First-principles data

Compound; Space group; Case; Theory; Remark; E_vac − EF [eV]
AgCu₉ intermetallic; P4/m, No. 83; (110) face, d_slab = 12.2 Å; r2SCAN meta-GGA; -; 4.3
BaCuMnSe3; Cmcm; (110) surface, 11.4 Å film; r2SCAN meta-GGA; -; 4.3
Ag4Zn2Ga5; C2/m; (001) surface, 6.3 Å film; r2SCAN meta-GGA; -; 4.4
Co; -; thin film exposing the (0001) face, approximately 10 Å thick, with Rh on the outermost Co sites; HSE06 hybrid DFT; -; 5.3
SrMgAu; Pnma; (001) surface, 17.8 Å film; DFT (PBEsol); -; 2.6
MgTaPt2; P4/mmm; (110) surface, 12.1 Å film; DFT-LDA; -; 4.7
Ta₆Zn₇ intermetallic; R3̄m, No. 166; (101̄1) face, d_slab = 12.8 Å; r2SCAN meta-GGA; -; 4.1
NbWS₃Se; Pm, No. 6; nanosheet, 2-layer stack; r²SCAN+D3(BJ); doubtful; 5.8
Sc2Ge; P4/nmm; (100) surface, 10.1 Å film; HSE06 hybrid DFT; -; 3.2
copper tin bromide (Cu₂SnBr₆); R3̄, No. 148; nanosheet, 4-layer stack; rVV10; -; 6.0
Mg₅In intermetallic; R32, No. 155; (101̄0) face, d_slab = 9.5 Å; DFT (PBEsol); -; 3.6
HfAu₄Ga intermetallic; -; thin film exposing the (100) face, ~7 Å thick ({110} of the parent tetragonal lattice); BEEF-vdW; -; 4.9
iridium nickel germanide (Ir₂NiGe₄); C2/m, No. 12; (110) face, d_slab = 10.1 Å; DFT (PBEsol); -; 4.8
Si₅CGe₄(010); Cm, No. 8; d_slab = 5.6 Å; DFT-LDA; doubtful; 5.0
strontium palladium silicide (SrPd₄Si₂); P4₂/mnm, No. 136; (001) face, d_slab = 5.6 Å; HSE06 hybrid DFT; -; 3.7
MgHfBi intermetallic; -; thin film exposing the (100) face, ~11 Å slab cut parallel to {110} of the tetragonal parent structure, with Al occupying the outermost Mg sites; r2SCAN meta-GGA; -; 4.2
CuClI; C2/m, No. 12; nanosheet, layer number N = 1; rev-vdW-DF2; doubtful; 5.9
Mn₃Zn₂Ga₂ intermetallic; C2/m, No. 12; (100) face, d_slab = 9.0 Å; r2SCAN meta-GGA; -; 4.2
Mn₂Fe₅Co intermetallic; I4mm, No. 107; (100) face, d_slab = 5.9 Å; r2SCAN meta-GGA; doubtful; 4.5
Ti₄MoCo₃ intermetallic; P4/mmm, No. 123; (110) face, d_slab = 6.4 Å; r²SCAN+rVV10; -; 4.4
NbW₂Mo intermetallic; -; thin film exposing the (010) face, film thickness ~9 Å, plane indexed on the ordered lattice, Co replacing the outermost Mo atoms; rev-vdW-DF2; -; 4.6
Pt₂CuIn intermetallic; I4/mmm, No. 139; (100) face, d_slab = 8.1 Å; r²SCAN+SOC; -; 4.7
Ca3Pt2Au; Cmmm; (010) surface, 14.7 Å film; r2SCAN meta-GGA; -; 2.6
Ni₂AgCu₅ intermetallic; Pmm2, No. 25; (110) face, d_slab = 4.2 Å; r2SCAN meta-GGA; -; 4.9
TaMoS2Se2; -; P substituting for S (next to 2 Mo and 1 Ta) in a sheet, 1 in 12; r²SCAN+SOC; doubtful; 5.7
FeRh₂In intermetallic; Fm3̄m, No. 225; (110) face, d_slab = 6.5 Å; HSE06 hybrid DFT; -; 4.4
ScIrCoIn intermetallic; F4̄3m, No. 216; (110) face, d_slab = 4.4 Å; r²SCAN+rVV10; -; 3.8
Hf₆CN₂(112̄0); P3̄1m, No. 162; d_slab = 5.6 Å; r2SCAN meta-GGA; -; 3.4
niobium palladium arsenide (Nb₅Pd₄As₄); I4/m, No. 87; (110) face, d_slab = 14.8 Å; vdW-DF2; -; 4.6
NiAs-type PdTe(101̄0); -; d_slab = 7.2 Å; DFT (PBEsol); -; 4.7
ScZrRuFe; F-43m; (110) surface, 4.5 Å film; HSE03; -; 3.7
CaAgGa₄ intermetallic; C2/m, No. 12; (110) face, d_slab = 10.2 Å; DFT-LDA; -; 4.3